When ordered ZnGeAs₀.₅P₁.₅ in C2 (temperature: 300, bands: hse06, doping: 19) is calculated with Boltzmann transport at a constant relaxation time (r2SCAN's bands fitted to HSE06's, with spin-orbit coupling), the Seebeck coefficient at 300 K and a hole concentration of 10¹⁹ cm⁻³ in the constant relaxation time approximation is 264 μV/K, the conductivity mass of holes (p = 10¹⁹ cm⁻³, T = 300 K) is 0.41 m_e, the Nv*K* (p-type, 10¹⁹ cm⁻³, 300 K) is 2.5, the maximum p-type power factor at 300 K (τ = 10 fs) is 10.0 μW/(cm K²), the maximum p-type power factor along the best axis at 300 K (τ = 10 fs) is 11.1 μW/(cm K²) and the p-type power factor anisotropy at 300 K (best-axis peak over worst-axis value at the same doping) is 1.2.
When Ga1 S2 in P1̄ (temperature: 300, bands: hse06, doping: 19) is calculated with Boltzmann transport at a constant relaxation time (r2SCAN's bands fitted to HSE06's, with spin-orbit coupling), the Seebeck coefficient at 300 K and a hole concentration of 10¹⁹ cm⁻³ in the constant relaxation time approximation is 497 μV/K, the conductivity mass of holes (p = 10¹⁹ cm⁻³, T = 300 K) is 3.43 m_e, the Nv*K* (p-type, 10¹⁹ cm⁻³, 300 K) is 1.7, the maximum p-type power factor at 300 K (τ = 10 fs) is 10.7 μW/(cm K²), the maximum p-type power factor along the best axis at 300 K (τ = 10 fs) is 23.1 μW/(cm K²) and the p-type power factor anisotropy at 300 K (best-axis peak over worst-axis value at the same doping) is 49.5.